Calculations on the (303̄1)[12̄10] symmetric tilt boundary in hexagonal close-packed Ru (boundary-normal tension at 0 K under lateral constraint, 60-site bicrystal cell (narrowest 2.7 Å across), GB-to-GB distance 12 Å) with DFT (r2SCAN) (remark: not checked against measurements; a lower structure of the boundary may exist; the cell's two boundaries interact) yield a Δσ_ideal/σ_ideal,bulk with the bulk reference loaded the same way in its primitive cell of -38.0 %.